DFT results

Ga2NiRuCa (I-4m2, #119) by DFT (LDA) (remark: doubtful: it includes the strain energy of another functional's geometry) -> formation energy per atom -0.39 eV atom⁻¹
VNa2KSe4(100) slab (I-42m, #121), 3.7 Å film by DFT-HSE06 -> conduction band minimum below the vacuum level 3.56 eV
Cd4Mg2S2Te3Se (C2, #5) by DFT-PBEsol (remark: doubtful: the cell and its end members may not have kept one structure) -> mixing energy relative to MgCd2SSe2 and MgCd2STe2 in the Immm structure 5.452 meV/atom
Pd3Au4AgSn8 (P-3m1), Zn substituting for Sn (site 4 of 4), 1 in 24 by DFT-PBEsol -> density of electronic states g(E) within roughly 0.4 eV on either side of the Fermi level 0.374 states/eV per atom
NiRb4O4(010) slab (C2/m, #12), 6.3 Å film by DFT-r2SCAN -> E_surf 0.41 J m⁻²
Au4In3Sn3 (P3m1) by DFT-r2SCAN -> lattice parameter a 4.536 Å, c lattice constant 13.28 Å
MnYB4 (Pbam, #55), titanium incorporated on the manganese sublattice, 1 in 8 by DFT-HSE06 (remark: doubtful: the cells may be in different spin or electronic states, so their differences needn't come from the stated change) -> density of electronic states g(E) within roughly 0.4 eV on either side of the Fermi level 0.116 states/eV per atom, spin polarization near EF -14.11 %, total spin moment ms of the cell 6.954 μ_B, largest local spin magnetic moment μ_spin 2.204 μ_B
PdZr2Ge2(100) slab (P4/mbm, #127), 13.2 Å film by DFT-r2SCAN -> E_surf 1.85 J m⁻²
V6WSi (Pm-3) by HSE12 -> density of electronic states g(E) within roughly 0.4 eV on either side of the Fermi level 0.480 states/eV per atom
Zn2AuLa8(010) slab (C2/m, #12), 7.8 Å film by PET-OMAD-S (machine-learned potential) -> E_surf 0.64 J m⁻²
Pd2BaSb2, (100) thin film, about 7 Å thick by DFT-HSE06 -> density of electronic states g(E) within roughly 0.2 eV on either side of the Fermi level 0.474 states/eV per atom
boron monoarsenide (BAs), (110) thin film, about 12 Å thick by r2SCAN+D3(BJ) -> calculated smallest direct gap 1.542 eV